orthorhombic Sc6Ni2Cd (No. 71); r²SCAN, from the optical spectrum; ωp,intra: 1.50 eV
orthorhombic Mg2Pd6P (No. 71); r²SCAN, from the optical spectrum; ωp,intra: 3.82 eV
orthorhombic Sc2ZrN3 (No. 71), wavelength: 633, thickness: 10; PBEsol, from the optical spectrum; ωp,intra: 5.66 eV
rhombohedral Sc3Te4 (No. 160); r²SCAN, from the optical spectrum; ωp,intra: 2.21 eV
tetragonal Hf4TiN4 (No. 87); r²SCAN, from the optical spectrum; ωp,intra: 3.68 eV
Sc3P (Pnma); r²SCAN+rVV10, from the optical spectrum; ωp,intra: 1.19 eV
YSn2 (Cmmm); r²SCAN, from the optical spectrum; ωp,intra: 3.66 eV
hexagonal ZrNi2Zn3 (No. 191); r²SCAN+rVV10, from the optical spectrum; ωp,intra: 4.47 eV
Ca4InO5 (I4/m); r²SCAN+rVV10, from the optical spectrum; ωp,intra: 2.24 eV
rhombohedral Sc2N (No. 166); r²SCAN, from the optical spectrum; ωp,intra: 3.53 eV
LiRuIn2 (Fm-3m); r²SCAN, from the optical spectrum; ωp,intra: 6.13 eV
rhombohedral Y3MnCo8 (No. 160); r²SCAN, from the optical spectrum; ωp,intra: 2.91 eV
rhombohedral ordered Zr0.75Ti0.25N (No. 166); r²SCAN, from the optical spectrum; ωp,intra: 7.05 eV
rhombohedral ScTiNi2Sn2 (No. 160); r²SCAN+rVV10, from the optical spectrum; ωp,intra: 2.58 eV
tetragonal UFe2Si2 (No. 139); r²SCAN, from the optical spectrum; ωp,intra: 3.63 eV
orthorhombic TlSn3Te4 (No. 65); r²SCAN, from the optical spectrum; ωp,intra: 3.64 eV
orthorhombic PbHgSe (No. 67), wavelength: 633, thickness: 10; r²SCAN, from the optical spectrum; ωp,intra: 3.21 eV
monoclinic Re2SbO6 (No. 15); r²SCAN, from the optical spectrum; ωp,intra: 2.49 eV
tetragonal Y4Ni3Al16 (No. 123); r²SCAN, from the optical spectrum; ωp,intra: 3.20 eV
rhombohedral Ba2Ni2Zn (No. 166); r²SCAN+rVV10, from the optical spectrum; ωp,intra: 3.24 eV
trigonal Rh5Cu (No. 164); r²SCAN, from the optical spectrum; ωp,intra: 7.64 eV
orthorhombic Ta3WTe2S6 (No. 44); r²SCAN, from the optical spectrum; ωp,intra: 2.06 eV
monoclinic Tb3Pt4Ga7 (No. 12); r²SCAN, from the optical spectrum; ωp,intra: 3.72 eV
Li2SrZn2Si2 (R-3m); r²SCAN, from the optical spectrum; ωp,intra: 2.21 eV